Computed values

SevenNet-l3i5 (machine-learned potential) gives Si$_4$GeC$_3$ (No. 1) (remark: doubtful: the cell and its end members may not have kept one structure) a ΔE$_{mix}$ vs. Cmc21 SiGe and Cmc21 SiC of -99.72 meV per atom.